Calculations on an O atom (neighbours Ga at 1.84 Å (which has 4 O), Ga at 1.88 Å (5 O), Ga at 1.93 Å (5 O)) in amorphous Ga-Zn-O with Ga:Zn = 5:1 (defect-free, quenched sample 8, 1 eV broadening, energy scale calibrated to ZnO's measured peak) with r²SCAN with a full core hole (remark: such values missed their lab check; a learned potential made the glass) yield an O K-edge onset energy (σ = 0.25 Mb) of 532.89 eV, a centroid energy of the O K-edge absorption spectrum between 528 and 548 eV of 538.97 eV, an O K-edge XAS peak position (1st of 2 peaks) of 534.9 eV and an O K-edge photoabsorption peak location (no. 2 of 2) of 538.2 eV.
Calculations on cubic cobalt monosilicide (space group #198) (B20 structure, in tension along [100], other stresses relaxed) with r2SCAN yield a transverse strain perpendicular to the loading direction and to [010] at 15% tensile strain of -2.9 %, a transverse strain perpendicular to the loading direction and to [010] at 17.5% tensile strain of -3.3 %, a transverse strain perpendicular to the loading direction and to [010] at 20% tensile strain of -3.6 %, a transverse strain perpendicular to the loading direction and to [010] at 22.5% tensile strain of -4.0 %, a transverse strain perpendicular to the loading direction and to [010] at 25% tensile strain of -4.5 % and a transverse strain perpendicular to the loading direction and to [010] at 27.5% tensile strain of -5.0 %.